First-principles data

According to HSE, Ga6PSb5 (space group Pmm2) has a calculated widest gap near the Fermi level of 0.700 eV and a calculated gap between filled and empty levels of 0.700 eV.
According to r²SCAN+D3(BJ), Sc substituting for Y in scheelite YLF (1 out of 4) has a calculated widest gap near the Fermi level of 7.100 eV and a calculated gap between filled and empty levels of 7.100 eV. In experiments on undoped LiYF4 (I41/a), the band gap is 10.48 eV.
At the r²SCAN+rVV10 level, K substituting for Ba in RuBa<sub>3</sub>NaO<sub>6</sub> (space group No. 167) (1 out of 12) (remark: not the ground state) shows a calculated widest gap near the Fermi level of 1.019 eV and a calculated gap between filled and empty levels of 0.000 eV.
According to r²SCAN, Ce substituting for La in monoclinic lanthanum tantalate (1 out of 4) has a calculated widest gap near the Fermi level of 3.366 eV and a calculated gap between filled and empty levels of 0.598 eV.